Simulation summary

unsupported 16-cation-layer HfO₂ (112) slab cleaved from the tetragonal P42/nmc phase, indexed on a 3.6 × 3.6 × 5.2 Å cell, bare, held to its symmetry; r2SCAN+rVV10 (remark: this method missed its lab check; keeps its phase only while its symmetry is held); percent change in the distance between cation planes 1 and 2 with respect to the bulk (counting inward from each surface and averaging the two) -24.5 %; percent change in the distance between cation planes 2 and 3 with respect to the bulk (counting inward from each surface and averaging the two) 15.6 %; percent change in the distance between cation planes 3 and 4 with respect to the bulk (counting inward from each surface and averaging the two) -6.7 %; percent change in the distance between cation planes 4 and 5 with respect to the bulk (counting inward from each surface and averaging the two) 2.4 %; percent change in the distance between cation planes 5 and 6 with respect to the bulk (counting inward from each surface and averaging the two) -0.6 %; percent change in the distance between cation planes 6 and 7 with respect to the bulk (counting inward from each surface and averaging the two) 0.1 %